{"formula": "PbSiO₄", "sg": "I4₁/amd, tetragonal", "xc": "r²SCAN", "shear elastic modulus [GPa]": 67, "tensile modulus [GPa]": 178}
{"formula": "Ti-Cu-In compound Ti₂Cu₅In", "sg": "P4/mmm, tetragonal", "xc": "r²SCAN", "shear elastic modulus [GPa]": 57, "tensile modulus [GPa]": 151}
{"formula": "orthorhombic perovskite sodium tantalate", "sg": "Pnma, orthorhombic", "xc": "r²SCAN", "shear elastic modulus [GPa]": 103.3, "tensile modulus [GPa]": 247}
{"formula": "Cr₃HC₂O₂", "sg": "P6̄m2, hexagonal", "xc": "PBE", "shear elastic modulus [GPa]": 109, "tensile modulus [GPa]": 282}
{"formula": "gadolinium niobium molybdenum hydride (GdNb₃Mo₂H₄)", "sg": "P4/mmm, tetragonal", "xc": "r²SCAN", "shear elastic modulus [GPa]": 63, "tensile modulus [GPa]": 170}
{"formula": "gamma-triphosphorus pentanitride", "xc": "PBE", "shear elastic modulus [GPa]": 111, "tensile modulus [GPa]": 258}
{"formula": "lithium carbonate", "sg": "C2, monoclinic", "xc": "r2SCAN+rVV10", "shear elastic modulus [GPa]": 25, "tensile modulus [GPa]": 67}
{"formula": "LiNbO3-type LiUO₃", "xc": "r²SCAN", "shear elastic modulus [GPa]": 59, "tensile modulus [GPa]": 147}
{"formula": "Cr₃P₃N₈", "sg": "R3̄m, rhombohedral", "xc": "PBE", "shear elastic modulus [GPa]": 205.3, "tensile modulus [GPa]": 491}
{"formula": "lanthanum cobalt germanide (LaCoGe)", "sg": "P4/nmm, tetragonal", "case": "without spin polarization", "xc": "PBE", "shear elastic modulus [GPa]": 30, "tensile modulus [GPa]": 76}
{"formula": "Mg₂BN₂Cl", "sg": "C2/m, monoclinic", "xc": "r²SCAN", "shear elastic modulus [GPa]": 19, "tensile modulus [GPa]": 49}
{"formula": "U-Co-In compound U₂Co₂In", "sg": "P4/mbm, tetragonal", "xc": "r²SCAN", "shear elastic modulus [GPa]": 20, "tensile modulus [GPa]": 57}
{"formula": "tantalum rhenium oxide (TaReO₆)", "sg": "R3̄, rhombohedral", "xc": "r²SCAN", "shear elastic modulus [GPa]": 64, "tensile modulus [GPa]": 135}
{"formula": "wolframite-type gallium tantalate", "sg": "P2/c, monoclinic", "xc": "r²SCAN", "shear elastic modulus [GPa]": 95, "tensile modulus [GPa]": 250}
{"formula": "sodium nickel oxide (Na₂NiO₂)", "sg": "Cmc2₁, orthorhombic", "xc": "r2SCAN+rVV10", "shear elastic modulus [GPa]": 32, "tensile modulus [GPa]": 86}
{"formula": "OsSi", "sg": "Pm-3m", "xc": "r²SCAN", "shear elastic modulus [GPa]": 142, "tensile modulus [GPa]": 372}
{"formula": "NdOs2B2", "sg": "Fddd", "xc": "PBE", "shear elastic modulus [GPa]": 61, "tensile modulus [GPa]": 166}
{"formula": "molybdenum beryllium boride (MoBeB)", "sg": "P6₃/mmc, hexagonal", "xc": "r²SCAN", "shear elastic modulus [GPa]": 216.4, "tensile modulus [GPa]": 509}
{"formula": "Li₄Cd₅Se₄S₃", "sg": "I4̄m2, tetragonal", "case": "without spin polarization", "xc": "r²SCAN", "shear elastic modulus [GPa]": 19, "tensile modulus [GPa]": 51}
{"formula": "lanthanum tantalum nitride (LaTa₈N)", "sg": "I4/mmm, tetragonal", "xc": "r²SCAN", "shear elastic modulus [GPa]": 60, "tensile modulus [GPa]": 163}
{"formula": "KLi₂WO₃F₃", "sg": "Immm, orthorhombic", "xc": "r2SCAN+rVV10", "shear elastic modulus [GPa]": 27.8, "tensile modulus [GPa]": 71.3}
{"formula": "Al4SiC4", "sg": "P63mc", "xc": "PBE", "shear elastic modulus [GPa]": 123, "tensile modulus [GPa]": 297}
{"formula": "B2 NiGa", "sg": "Pm-3m", "xc": "PBE", "shear elastic modulus [GPa]": 42, "tensile modulus [GPa]": 114}
{"formula": "Nowotny–Juza lithium zinc phosphide", "xc": "r2SCAN+rVV10", "shear elastic modulus [GPa]": 58, "tensile modulus [GPa]": 138}